formula  symmetry  case  theory  remark  result
hexagonal GaN  -  Ga self-interstitial complexed with Mn incorporated on the Ga sublattice  HSE06 hybrid DFT  Mn_Ga–Ga_i(+1) has rearranged away from the named sites; Mn_Ga–Ga_i(0) has rearranged away from the named sites; at or just beyond a band edge in HSE06  E(0/1+) - E$_{VBM}$ 3.27 eV; E$_{CBM}$ - E(0/1+) -0.07 eV
Mn$_{0.5}$Sc$_{0.5}$Ni  Pm$\bar{3}$m  random substitutional alloy  r2SCAN meta-GGA  -  mean separation between nearest-neighbor manganese and nickel atoms 2.59 Å; mean separation between nearest-neighbor scandium and nickel atoms 2.66 Å
Nb$_2$TaB$_6$ (10$\bar{1}$3)  P6/mmm  3 B termination above TaNb$_2$  r2SCAN meta-GGA  -  surface relaxation Δz of the outer B atoms (relative to the slab center, outward positive) -0.05 Å
CdNi$_4$Tm (100)  F$\bar{4}$3m  a half layer of Cd termination above 2 Ni  r2SCAN meta-GGA  -  isotropic surface stress f (tensile positive) 1.5 N/m